First-principles data

When the second transition state for Ga–N bond cleavage in GaCl₂(H₂O)-NH₂ (GaN cluster model) by HF in aqueous solution (3 further explicit waters, etchant at 1 mol/L, a path on which the metal first binds the new group; at this point: Ga-N breaks and H transfer) is calculated with B3LYP-D4/C-PCM, the Ga-N bond distance (bond to the leaving group) is 2.847 Å and the magnitude of the imaginary wavenumber is 184 cm^-1.